Calculations on cubic PdAl2 (#225) with LDA yield a crystallographic density Dx of 5.35 g/cc and a N(EF) of 0.38 per eV per atom.

With r²SCAN, we obtain for trigonal Li5MgZnAs3 (#156) a crystallographic density Dx of 3.46 g/cc and an E_coh per atom of 2.73 eV per atom.